crystal	space group	functional	bulk elastic modulus [GPa]
BeCd$_{3}$ZnTe$_{5}$	R3m	PET-OMat-S (machine-learned potential)	38
Mg$_{2}$HgZn$_{2}$Te$_{5}$	R3m	GGA-PBEsol	42
Ba$_{2}$Cu$_{2}$SSe$_{2}$	C2/m	GGA-PBEsol	54
SnSi$_{3}$O$_{8}$	Pmmm	rigid-ion Morse (force field)	284
Mn3Co4Ge2	P-3m1	GGA-PBEsol	206
AlVO$_{4}$	F$\bar{4}$3m	GGA-PBEsol	97
Re$_{3}$Ru$_{5}$	P$\bar{6}$m2	GGA-PBEsol	366
Ca$_{2}$PdO$_{4}$	Cmmm	GGA-PBEsol	104